Within GGA-PBEsol, In2VPO8 (space group Amm2) is found to have a shear sound speed (polycrystalline) of 3.109 km s⁻¹ and a Debye temperature from elastic constants of 439.4 K.
monoclinic Fe₂RuCo₃Ni₆ (space group Cm) was studied in MACE-MPA-0 (machine-learned potential), where its shear sound speed (polycrystalline) equals 3.119 km s⁻¹ and its Debye temperature from elastic constants equals 461.1 K.
Na4O12IBr3 (space group R3) was studied in MACE-MPA-0 (machine-learned potential), where its shear sound speed (polycrystalline) equals 2.083 km s⁻¹ and its Debye temperature from elastic constants equals 271.5 K.
Within DFT-LDA, cubic SiGe₇ (space group P4̄3m) is found to have a shear sound speed (polycrystalline) of 3.299 km s⁻¹ and a Debye temperature from elastic constants of 390.0 K.
monoclinic Ag₁₀P₂S₈ICl₃ (space group Cm) was studied in PET-MAD-S 1.6 (machine-learned potential), where its shear sound speed (polycrystalline) equals 1.387 km s⁻¹ and its Debye temperature from elastic constants equals 166.6 K.
Within PET-OMat-S (machine-learned potential), orthorhombic ZrSc₅GaTe₂ (space group Amm2) is found to have a shear sound speed (polycrystalline) of 2.748 km s⁻¹ and a Debye temperature from elastic constants of 322.2 K.
Within MACE-MPA-0 (machine-learned potential), monoclinic Fe₆Ni₂AsP₃ (space group Pm) is found to have a shear sound speed (polycrystalline) of 2.749 km s⁻¹ and a Debye temperature from elastic constants of 408.8 K.
tetragonal Ta₈CoNi₃ (space group P422) was studied in PET-OMat-S (machine-learned potential), where its shear sound speed (polycrystalline) equals 2.192 km s⁻¹ and its Debye temperature from elastic constants equals 293.4 K.
Within MACE-MPA-0 (machine-learned potential), monoclinic Fe₆CoNiB₈ (space group C2) is found to have a shear sound speed (polycrystalline) of 4.607 km s⁻¹ and a Debye temperature from elastic constants of 767.8 K.
monoclinic GaIn₂P₂As (space group Cm) was studied in MACE-MPA-0 (machine-learned potential), where its shear sound speed (polycrystalline) equals 2.474 km s⁻¹ and its Debye temperature from elastic constants equals 279.4 K.
HfGeO4 (space group Cmmm) was studied in DFT-LDA, where its shear sound speed (polycrystalline) equals 3.858 km s⁻¹ and its Debye temperature from elastic constants equals 580.9 K.
Within PET-OMAD-S (machine-learned potential), monoclinic Pb₆Te₂SeS₃ (space group C2/m) is found to have a shear sound speed (polycrystalline) of 1.655 km s⁻¹ and a Debye temperature from elastic constants of 179.8 K.
Within PET-OMAD-S+D3(BJ) (machine-learned potential), orthorhombic Cd₃ZnTeSe₃ (space group Amm2) is found to have a shear sound speed (polycrystalline) of 1.655 km s⁻¹ and a Debye temperature from elastic constants of 184.8 K.
cubic GeC₇ (space group P4̄3m) was studied in r²SCAN, where its shear sound speed (polycrystalline) equals 8.509 km s⁻¹ and its Debye temperature from elastic constants equals 1442 K.
Within GGA-PBEsol, Ga5P2As2Sb (space group I-4m2) is found to have a shear sound speed (polycrystalline) of 2.937 km s⁻¹ and a Debye temperature from elastic constants of 342.9 K.
Within GGA-PBE, monoclinic K₄Na₂Al₂As₃P (space group Cm) is found to have a shear sound speed (polycrystalline) of 2.395 km s⁻¹ and a Debye temperature from elastic constants of 261.8 K.
cubic BaSrNb₂O₆ (space group Fm3̄m) was studied in SevenNet-l3i5 (machine-learned potential), where its shear sound speed (polycrystalline) equals 3.517 km s⁻¹ and its Debye temperature from elastic constants equals 485.4 K.
tetragonal Cd₃PbS₂Se₂ (space group I4/mmm) was studied in GGA-PBEsol, where its shear sound speed (polycrystalline) equals 2.122 km s⁻¹ and its Debye temperature from elastic constants equals 249.9 K.
Within GGA-PBE, monoclinic Al₄N₃F₃ (space group C2) is found to have a shear sound speed (polycrystalline) of 4.969 km s⁻¹ and a Debye temperature from elastic constants of 761.4 K.
monoclinic Be₂Zn₃SeSTe₃ (space group Pm) was studied in PET-MAD-S 1.6 (machine-learned potential), where its shear sound speed (polycrystalline) equals 2.400 km s⁻¹ and its Debye temperature from elastic constants equals 279.1 K.
monoclinic Pt₂BiP₃ (space group P2₁) was studied in PET-OMat-S (machine-learned potential), where its shear sound speed (polycrystalline) equals 2.609 km s⁻¹ and its Debye temperature from elastic constants equals 328.2 K.
Hf3AlC (space group Cmcm) was studied in GGA-PBEsol, where its shear sound speed (polycrystalline) equals 3.038 km s⁻¹ and its Debye temperature from elastic constants equals 389.3 K.
Within rigid-ion Morse (force field), orthorhombic Mg₂Zn₂SnSiO₈ (space group Imm2) is found to have a shear sound speed (polycrystalline) of 3.217 km s⁻¹ and a Debye temperature from elastic constants of 489.4 K.
monoclinic In₃Al₃As₂PBi₃ (space group Cm) was studied in GGA-PBE, where its shear sound speed (polycrystalline) equals 2.040 km s⁻¹ and its Debye temperature from elastic constants equals 215.9 K.